First-principles data

The reaction Al* + F* + HCOOH(g) → Al(HCOO)* + HF(g) at a top Al atom (originally bonded to 4 F and 2 O) on AlOF (amorphous) (reconstructed surface, 1.39 nm² cell) was studied in r2SCAN+rVV10 (remark: not checked against measurements; one site of one small amorphous model), where its reaction energy for uptake of the ligand equals -0.78 eV.

Within RPBE//r2SCAN+rVV10, the reaction Ga(acac)* + F* + Hacac(g) → Ga(acac)2* + HF(g) at a top Ga atom (originally bonded to 3 F and 2 O) on fluorinated β-Ga2O3 (010) surface with an F coverage of 11.6 nm⁻² (A = 1.37 nm² per surface cell) (remark: not checked against measurements; a state may be metastable; the surface is metastable, as it has a lower form) is found to have a reaction energy for uptake of the ligand of 1.12 eV.

Within RPBE//r2SCAN+rVV10, the reaction Al* + iPrOH(g) → Al(OiPr)* + H* (on O) at a top Al atom (originally bonded to 3 O) on clean α-Al2O3(0001) (A = 1.37 nm² per surface cell) (remark: not checked against measurements) is found to have a reaction energy for uptake of the ligand of -1.21 eV.

The reaction Ni* + Cl* + iPrOH(g) → Ni(OiPr)* + HCl(g) at a top Ni atom (originally bonded to 5 Cl) on NiCl2(10-14) (1.44 nm² cell) was studied in rev-vdW-DF2//r2SCAN+rVV10 (remark: not checked against measurements), where its reaction energy for uptake of the ligand equals 0.59 eV.

The reaction In* + CH3OH(g) → In(OCH3)* + H* (on O) at a top In atom (originally bonded to 5 O) on clean (111) surface of bixbyite In2O3 (A = 1.78 nm² per surface cell) was studied in r2SCAN+rVV10 (remark: not checked against measurements; a state may be metastable), where its reaction energy for uptake of the ligand equals -0.74 eV.

The reaction HfBr3* + F* + HBr(g) → HfBr4* + HF(g) at a top Hf atom (originally bonded to 5 F and 1 O) on amorphous-phase HfO2, θ(F) = 6.7 nm⁻² (A = 1.19 nm² per surface cell) was studied in rev-vdW-DF2//r2SCAN+rVV10 (remark: not checked against measurements; a state may be metastable; one patch of a glass that a learned potential made; the surface is metastable, as it has a lower form), where its reaction energy for uptake of the ligand equals 0.21 eV.

Within r2SCAN+rVV10, the reaction In* + F* + SiBr4(g) → InBr* + SiFBr3(g) at a top In atom (originally bonded to 6 F) on InF3(01-12) (1.17 nm² cell) (remark: not checked against measurements) is found to have a reaction energy for uptake of the ligand of -1.05 eV.

Within ωB97M-V//r2SCAN+rVV10, the reaction Zr* + CO(g) → Zr(CO)* at a top Zr atom (originally bonded to 6 F) on (100) face of β-ZrF4 (A = 1.54 nm² per surface cell) (remark: not checked against measurements) is found to have a reaction energy for uptake of the ligand of -0.44 eV.

Within ωB97M-V//r2SCAN+rVV10, the reaction HfBr* + F* + HBr(g) → HfBr2* + HF(g) at a top Hf atom (originally bonded to 6 F) on HfF4(100) (1.52 nm² cell) (remark: not checked against measurements; a state may be metastable) is found to have a reaction energy for uptake of the ligand of 0.33 eV.

The reaction La* + F* + SiH4(g) → LaH* + SiH3F(g) at a top La atom (originally bonded to 9 F) on LaF3(0001) (A = 1.33 nm² per surface cell) was studied in rev-vdW-DF2//r2SCAN+rVV10 (remark: not checked against measurements), where its reaction energy for uptake of the ligand equals 1.05 eV.

Within HSE06-D3(BJ)//r2SCAN+rVV10, the reaction Hf* + F* + SiBr4(g) → HfBr* + SiFBr3(g) at a top Hf atom (originally bonded to 6 F) on HfF4 (amorphous) (A = 1.39 nm² per surface cell) (remark: not checked against measurements; one site of one small amorphous model) is found to have a reaction energy for uptake of the ligand of -0.34 eV.

Within ωB97M-V//r2SCAN+rVV10, the reaction Zr(C2H5)* + F* + Zn(C2H5)2(g) → Zr(C2H5)2* + ZnF(C2H5)(g) at a top Zr atom (originally bonded to already come out onto the surface, 6.4 Å from its site, and has 6 F) on fluorine-terminated m-ZrO2(-111) with a F surface density of 18.0 nm⁻² (reconstructed surface, 1.33 nm² cell) (remark: not checked against measurements; includes a rearrangement of the surface; the surface has many rebuilt forms, and lower ones may exist; the surface is metastable, as it has a lower form) is found to have a reaction energy for uptake of the ligand of 1.33 eV.

Within HSE06-D3(BJ)//r2SCAN+rVV10, the reaction Al* + F* + C2H6(g) → Al(C2H5)* + HF(g) at the added Al atom (originally bonded to 5 F) on α-AlF3(01-12) with one added AlF3 unit (1.92 nm² cell) (remark: not checked against measurements) is found to have a reaction energy for uptake of the ligand of 1.79 eV.

The reaction Ni(OCH3)* + CH3OH(g) → Ni(OCH3)2* + H* (on O) at a top Ni atom (originally bonded to 5 O) on clean (100) surface of NiO (A = 1.38 nm² per surface cell) was studied in RPBE//r2SCAN+rVV10 (remark: not checked against measurements; another spin state is close in energy), where its reaction energy for uptake of the ligand equals -0.37 eV.

The reaction Zn* + Hdmae(g) → Zn(dmae)* + H* (on O) (dmae = 2-dimethylaminoethoxide) at a top Zn atom (originally bonded to 3 O) on bare wurtzite ZnO(10-10) (1.34 nm² cell) was studied in HSE06-D3(BJ)//r2SCAN+rVV10 (remark: not checked against measurements), where its reaction energy for uptake of the ligand equals -2.27 eV.

The reaction Zn* + F* + Al(CH3)3(g) → Zn(CH3)* + AlF(CH3)2(g) at the added Zn atom (originally bonded to 5 F) on ZnF2(110) surface with one added formula unit of ZnF2 (A = 1.65 nm² per surface cell) was studied in rev-vdW-DF2//r2SCAN+rVV10 (remark: not checked against measurements), where its reaction energy for uptake of the ligand equals -1.14 eV.

The reaction Ba* + F* + HI(g) → BaI* + HF(g) at a top Ba atom (originally bonded to 7 F) on BaF2(111) (A = 1.48 nm² per surface cell) was studied in r2SCAN+rVV10 (remark: not checked against measurements), where its reaction energy for uptake of the ligand equals -0.38 eV.

The reaction La* + pyridine(g) → La(py)* (py = pyridine) at a top La atom (originally bonded to 8 Cl) on LaCl3(10-10) (A = 1.96 nm² per surface cell) was studied in ωB97M-V//r2SCAN+rVV10 (remark: not checked against measurements), where its reaction energy for uptake of the ligand equals -1.37 eV.

Within r2SCAN+rVV10, the reaction GaI* + F* + HI(g) → GaI2* + HF(g) at a top Ga atom (originally bonded to 5 F) on fivefold site of GaF3(01-12) (A = 2.01 nm² per surface cell) (remark: not checked against measurements; a state may be metastable) is found to have a reaction energy for uptake of the ligand of 0.11 eV.

The reaction Mg(NMe2)* + F* + HNMe2(g) → Mg(NMe2)2* + HF(g) at a top Mg atom (originally bonded to 5 F) on MgF2(110) (1.58 nm² cell) was studied in ωB97M-V//r2SCAN+rVV10 (remark: not checked against measurements; a state may be metastable), where its reaction energy for uptake of the ligand equals 2.75 eV.

The reaction TiCl3* + F* + HCl(g) → TiCl4* + HF(g) at a top Ti atom (originally bonded to 4 O and 2 F) on fluorinated anatase TiO2(101), with 10.3 F per nm² (1.16 nm² cell) was studied in HSE06-D3(BJ)//r2SCAN+rVV10 (remark: not checked against measurements; a state may be metastable), where its reaction energy for uptake of the ligand equals 0.14 eV.

Within r2SCAN+rVV10, the reaction Si* + F* + Hacac(g) → Si(acac)* + HF(g) at a top Si atom (originally bonded to 3 O and 1 F) on amorphous SiO2 with 4.1 F per nm² (1.45 nm² cell) (remark: not checked against measurements; a state may be metastable; one patch of a glass that a learned potential made) is found to have a reaction energy for uptake of the ligand of 0.47 eV.